Computed values

RuSn (Pm-3m, #221) by DFT-r2SCAN => elastic stiffness C11 336 GPa, elastic stiffness C12 120 GPa, elastic stiffness C44 51.5 GPa
TcH3C2O2Cl2 (P-1, #2) by r²SCAN+rVV10 => elastic stiffness C11 37.8 GPa, elastic stiffness C12 7.6 GPa, elastic stiffness C13 8.1 GPa, elastic stiffness C22 23.6 GPa, elastic stiffness C23 6.2 GPa, elastic stiffness C33 27.6 GPa
V4Si4O13 (P-1, #2) by r²SCAN+U => elastic stiffness C11 264 GPa, elastic stiffness C12 91.0 GPa, elastic stiffness C13 59.4 GPa, elastic stiffness C22 198 GPa, elastic stiffness C23 85.8 GPa, elastic stiffness C33 208 GPa
LiInI4 (P21/c, #14) by r²SCAN+rVV10 => elastic stiffness C11 29.3 GPa, elastic stiffness C12 5.7 GPa, elastic stiffness C13 8.1 GPa, elastic stiffness C22 17.6 GPa, elastic stiffness C23 6.6 GPa, elastic stiffness C33 21.2 GPa
Sn5TeSe4 (I4) by r²SCAN+rVV10 => elastic stiffness C11 108 GPa, elastic stiffness C12 22.2 GPa, elastic stiffness C13 3.2 GPa, elastic stiffness C33 84.9 GPa, elastic stiffness C44 0.7 GPa, elastic stiffness C66 32.1 GPa
Sm(NH2SO3)3·2H2O (P-1, #2) by r²SCAN+rVV10 => elastic stiffness C24 -0.3 GPa, elastic stiffness C25 3.0 GPa, elastic stiffness C26 -3.9 GPa, elastic stiffness C34 -8.6 GPa, elastic stiffness C35 6.3 GPa, elastic stiffness C36 -2.8 GPa
CaMgNi3B (P6/mmm, #191) by DFT-r2SCAN => elastic stiffness C11 182 GPa, elastic stiffness C12 76.5 GPa, elastic stiffness C13 42.9 GPa, elastic stiffness C33 241 GPa, elastic stiffness C44 40.7 GPa
Ag2Te2S (C2/m, #12) by r²SCAN+rVV10 => elastic stiffness C46 -1.0 GPa
MgMo2O5 (Cmcm) by r²SCAN+U => elastic stiffness C44 61.5 GPa, elastic stiffness C55 60.6 GPa, elastic stiffness C66 33.8 GPa
ZrF4 (P21/c) by DFT-r2SCAN => elastic stiffness C46 7.5 GPa
L12 Zr3Al by DFT-r2SCAN => elastic stiffness C11 153 GPa, elastic stiffness C12 76.8 GPa, elastic stiffness C44 79.1 GPa
HfIr4Al3 (P4/mmm) by DFT-r2SCAN => elastic stiffness C11 376 GPa, elastic stiffness C12 169 GPa, elastic stiffness C13 185 GPa, elastic stiffness C33 344 GPa, elastic stiffness C44 115 GPa, elastic stiffness C66 179 GPa
Co2CrS4 (Imma, #74) by DFT-r2SCAN => elastic stiffness C11 169 GPa, elastic stiffness C12 52.5 GPa, elastic stiffness C13 68.6 GPa, elastic stiffness C22 185 GPa, elastic stiffness C23 67.2 GPa, elastic stiffness C33 158 GPa
Y2MgTe4 (C2/m, #12) by r²SCAN+rVV10 => elastic stiffness C46 3.4 GPa
La2W3O12 (C2/c, #15) by DFT-r2SCAN => elastic stiffness C44 27.4 GPa, elastic stiffness C55 21.2 GPa, elastic stiffness C66 41.4 GPa, elastic stiffness C15 -1.4 GPa, elastic stiffness C25 -5.3 GPa, elastic stiffness C35 8.5 GPa
Sc6As5S (C2/m, #12) by DFT-r2SCAN => elastic stiffness C44 76.1 GPa, elastic stiffness C55 75.8 GPa, elastic stiffness C66 64.4 GPa, elastic stiffness C15 -15.8 GPa, elastic stiffness C25 16.3 GPa, elastic stiffness C35 0.2 GPa
EuPtIn4 (Cmcm, #63) by DFT-r2SCAN => elastic stiffness C11 115 GPa, elastic stiffness C12 34.1 GPa, elastic stiffness C13 61.3 GPa, elastic stiffness C22 123 GPa, elastic stiffness C23 43.9 GPa, elastic stiffness C33 85.0 GPa
V3MnRu4 (R-3m, #166) by DFT-r2SCAN => elastic stiffness C11 408 GPa, elastic stiffness C12 182 GPa, elastic stiffness C13 166 GPa, elastic stiffness C33 415 GPa, elastic stiffness C44 111 GPa, elastic stiffness C14 -3.8 GPa
TbPtGe (Pnma) by DFT-r2SCAN => elastic stiffness C44 75.7 GPa, elastic stiffness C55 63.9 GPa, elastic stiffness C66 47.8 GPa
CaLaGa (P63/mmc) by DFT-r2SCAN => elastic stiffness C11 82.4 GPa, elastic stiffness C12 38.4 GPa, elastic stiffness C13 13.7 GPa, elastic stiffness C33 86.7 GPa, elastic stiffness C44 32.0 GPa
La2Mg2Co (P4/mmm) by DFT-r2SCAN => elastic stiffness C11 81.5 GPa, elastic stiffness C12 24.4 GPa, elastic stiffness C13 23.0 GPa, elastic stiffness C33 79.7 GPa, elastic stiffness C44 18.9 GPa, elastic stiffness C66 15.7 GPa
BaZnMn2F8 (P2/m, #10) by r²SCAN+U => elastic stiffness C11 51.6 GPa, elastic stiffness C12 47.9 GPa, elastic stiffness C13 42.3 GPa, elastic stiffness C22 129 GPa, elastic stiffness C23 41.5 GPa, elastic stiffness C33 85.3 GPa
Mn7(HPO4)4(PO4)2 (P-1, #2) by r²SCAN+U => elastic stiffness C24 2.3 GPa, elastic stiffness C25 -2.9 GPa, elastic stiffness C26 -0.3 GPa, elastic stiffness C34 -1.5 GPa, elastic stiffness C35 -8.1 GPa, elastic stiffness C36 -0.3 GPa
La2Ru5Si4 (Fmmm, #69) by DFT-r2SCAN => elastic stiffness C44 85.3 GPa, elastic stiffness C55 87.0 GPa, elastic stiffness C66 81.9 GPa